Computed values

Cm(NO<sub>3</sub>)(SO<sub>4</sub>)·3H<sub>2</sub>O (No. 11); r2SCAN+rVV10; theoretical minimum direct energy gap: 3.45 eV
C<sub>12</sub>H<sub>8</sub>Eu<sub>2</sub>N<sub>4</sub>O<sub>14</sub> (No. 15); r2SCAN+rVV10; single-crystal elastic constant C46: -5.4 GPa